Computed values

[DFT (r2SCAN)] As2P7Sn12 (P-3m1, trigonal): integrated solar absorptance A_sol of an optically flat surface = 31 %, localised surface plasmon Q factor (−ε1/ε2) for 633 nm light = 0.14, reflectance at 633 nm = 68 %, visible light transmission (VLT) at 10 nm film thickness = 9 %, reflectance contrast between polarisations at 633 nm = 1 points, intermediate principal plasma energy normalized to the largest = 1
[DFT (r2SCAN)] iron tetranitride (P-1, triclinic): integrated solar absorptance A_sol of an optically flat surface = 60 %, visible light transmission (VLT) at 200 nm film thickness = 0.0 %, reflectance at 633 nm = 39 %, localised surface plasmon Q factor (−ε1/ε2) for 633 nm light = 0.00, reflectance contrast between polarisations at 633 nm = 18 points
[DFT (r2SCAN)] Se3Zr2 (C2/c, monoclinic): integrated solar absorptance A_sol of an optically flat surface = 53 %, localised surface plasmon Q factor (−ε1/ε2) for 633 nm light = 0.00, reflectance at 633 nm = 23 %, T_vis (10 nm film) = 64 %
[r²SCAN+rVV10] 1T-palladium diselenide: integrated solar absorptance A_sol of an optically flat surface = 32 %, localised surface plasmon Q factor (−ε1/ε2) for 633 nm light = 0.29, reflectance at 633 nm = 66 %, visible light transmission (VLT) at 10 nm film thickness = 16 %, reflectance contrast between polarisations at 633 nm = 7 points, average interband ε2 from 800 to 2500 nm = 45.6